NiSi (Pnma), free-standing 1.17 nm thick (010) film, 7 atomic layers, 300 K, current along [001] by PBEsol on rescaled r²SCAN geometries (remark: not checked against measurements) → ballistic conductance per unit width for a Fermi level shift of -0.2 eV 7.38 G₀/nm, ballistic conductance per unit width for a Fermi level shift of -0.1 eV 6.79 G₀/nm, ballistic conductance per unit width for a Fermi level shift of +0.1 eV 6.80 G₀/nm, ballistic conductance per unit width for a Fermi level shift of +0.2 eV 7.09 G₀/nm
IrAl (Pm3̄m), self-supporting film (orientation (110), thickness 0.64 nm), slab of 3 atomic layers, ordered N adlayer (7.9 atoms/nm²) on the top surface, 300 K, transport along [11̄0] by DFT-r2SCAN (remark: not checked against measurements; the adsorbed layer is unstable against desorbing as molecules) → ballistic conductance per unit width for a Fermi level shift of -0.2 eV 6.30 G₀/nm, ballistic conductance per unit width for a Fermi level shift of -0.1 eV 6.04 G₀/nm, ballistic conductance per unit width for a Fermi level shift of +0.1 eV 4.68 G₀/nm, ballistic conductance per unit width for a Fermi level shift of +0.2 eV 3.99 G₀/nm
Cu (copper) (Fm3̄m), self-supporting film (orientation (111), thickness 0.62 nm), d = 3 ML, current parallel to [12̄1], T = 300 K by PBEsol on rescaled r²SCAN geometries (remark: not checked against measurements) → ballistic conductance per unit width for a Fermi level shift of -0.2 eV 9.05 G₀/nm, ballistic conductance per unit width for a Fermi level shift of -0.1 eV 9.36 G₀/nm, ballistic conductance per unit width for a Fermi level shift of +0.1 eV 9.68 G₀/nm, ballistic conductance per unit width for a Fermi level shift of +0.2 eV 9.75 G₀/nm
CuAl2 (I4/mcm), free-standing 2.9 nm thick (100) film, 29 atomic layers, both faces Al-terminated and cut 1.09 Å above the next Al layer, 300 K, current along [001] by RPBE on rescaled r²SCAN geometries (remark: not checked against measurements) → ballistic conductance per unit width for a Fermi level shift of -0.2 eV 34.7 G₀/nm, ballistic conductance per unit width for a Fermi level shift of -0.1 eV 35.5 G₀/nm, ballistic conductance per unit width for a Fermi level shift of +0.1 eV 33.2 G₀/nm, ballistic conductance per unit width for a Fermi level shift of +0.2 eV 32.5 G₀/nm